Calculated properties

With rev-vdW-DF2, we obtain for a vacancy of Mo beside O on Se's site in free-standing monolayer 2H-MoSe2 (remark: not checked against measurements) a binding energy (positive if they attract) (between neutral defects) of 0.41 eV.
With r2SCAN on HSE06 geometries, we obtain for a tantalum interstitial in α-Al2O3 (R-3c, No. 167) (charge +1, spin 1, about S6 symmetry, nucleus: Al with 6 O at 1.79 to 2.23 Å, 2.3 Å from the atom with the most spin, mean of 2 alike) a quadrupole coupling eQVzz/h of ²⁷Al of -14.2 MHz and a net spin on the atom (in its Voronoi cell) of 0.022 electrons.
With r2SCAN+rVV10, we obtain for the etch step *TiF + *O + HF(g) + H2O(g) → *TiF-F + *O-H + H2O(g), where F is shared with Ti (HF splitting its H-F bond over TiF and O, with H2O as the proton's relay) on fluorinated anatase TiO2(101) with terminal F at 5.2 per nm² and bridging F at 5.2 per nm² (at a site with one Ti that starts bonded to O at 1.86, O at 1.93, O at 1.93, O at 1.96, O at 2.00 and F at 1.98 Å, 1.16 nm² cell) (remark: the saddle covers only a later part of the step; so low a frequency is only rough) a lower bound on the transition state's imaginary frequency of 86 cm-1.
Calculations on C_i diffusion in Hf (P6_3/mmc, No. 194) (in the fastest direction, nearly isotropic, under 1 bar each of CH4 and H2, as if the solution stayed dilute and no compound formed) with RPBE + harmonic transition-state theory on rescaled r2SCAN geometries and vibrations (remark: the same calculation in r2SCAN missed its lab check on diffusivities; beyond the dilute limit, so only a formal value) yield a log10 of the permeability in atoms/(m s) (100 °C) of 2.4, a log10 of the permeability in atoms/(m s) (400 °C) of 14.0 and a log10 of the permeability in atoms/(m s) (800 °C) of 19.6.